DFT results

compound, symmetry, theory, result
Zr₂PtP (zirconium platinum phosphide), P2₁/m, r²SCAN, average Bader charge of Zr 1.68 e; average Bader charge of Pt -1.92 e; average Bader charge of P -1.44 e
C₆H₄Cl₂CuN₂, P2₁/c, r²SCAN+rVV10, average Bader charge of Cu 1.04 e; average Bader charge of C 0.35 e; average Bader charge of N -1.28 e; average Bader charge of H 0.14 e; average Bader charge of Cl -0.59 e
Sc-Ni-Zn compound ScNi₁₅Zn₄, P4/mmm, r²SCAN, average Bader charge of Sc 1.49 e; average Bader charge of Ni -0.18 e; average Bader charge of Zn 0.31 e
KCoF₄ (potassium cobalt fluoride), Cmcm, r²SCAN+U, average Bader charge of K 0.91 e; average Bader charge of Co 2.01 e; average Bader charge of F -0.73 e
Ge2 I2 S3, P3̄, r²SCAN+rVV10, average Bader charge of Ge 1.29 e; average Bader charge of S -0.70 e; average Bader charge of I -0.24 e
Ag-Au-In compound Ag₃Au₈In, P2/m, r²SCAN, average Bader charge of Ag 0.22 e; average Bader charge of Au -0.19 e; average Bader charge of In 0.88 e
Fe1 Ni1 O9 P2 Zn1, Pnma, r²SCAN+U, average Bader charge of Zn 1.47 e; average Bader charge of Ni 1.50 e; average Bader charge of Fe 2.02 e; average Bader charge of P 3.88 e; average Bader charge of O -1.42 e
IrNb3S6, P6322, r²SCAN, average Bader charge of Ir 0.50 e; average Bader charge of Nb 1.54 e; average Bader charge of S -0.86 e
Rb₂Y₂ZrS₆ (rubidium yttrium zirconium sulfide), C2/m, r²SCAN+rVV10, average Bader charge of Rb 0.82 e; average Bader charge of Y 2.02 e; average Bader charge of Zr 2.24 e; average Bader charge of S -1.32 e
BaYAgTe2Se, C2/m, r²SCAN+rVV10, average Bader charge of Ag 0.00 e; average Bader charge of Ba 1.43 e; average Bader charge of Y 1.90 e; average Bader charge of Te -1.03 e; average Bader charge of Se -1.27 e
Mg₂RhAl₄Ge₂ (magnesium rhodium aluminum germanide), I4/mmm, r²SCAN, average Bader charge of Mg 1.60 e; average Bader charge of Rh -4.62 e; average Bader charge of Al 1.69 e; average Bader charge of Ge -2.66 e
K₂Y₂ZrSe₆ (potassium yttrium zirconium selenide), C2/m, r²SCAN+rVV10, average Bader charge of K 0.81 e; average Bader charge of Y 1.96 e; average Bader charge of Zr 2.10 e; average Bader charge of Se -1.27 e
C₂H₂N₈O₃Pb, C2/c, r²SCAN+rVV10, average Bader charge of Pb 1.54 e; average Bader charge of C 1.05 e; average Bader charge of O -0.85 e; average Bader charge of N -0.29 e; average Bader charge of H 0.63 e
C20H13NO2, P21, r²SCAN+rVV10, average Bader charge of C 0.14 e; average Bader charge of H 0.07 e; average Bader charge of O -1.20 e; average Bader charge of N -1.28 e
Cs3Sn2GeBr9, P-3m1, r²SCAN+rVV10, average Bader charge of Cs 0.88 e; average Bader charge of Sn 1.19 e; average Bader charge of Ge 0.98 e; average Bader charge of Br -0.67 e
C₈H₇IO₂Ru, P1̄, r²SCAN+rVV10, average Bader charge of Ru 0.81 e; average Bader charge of H 0.09 e; average Bader charge of C 0.17 e; average Bader charge of O -1.20 e; average Bader charge of I -0.41 e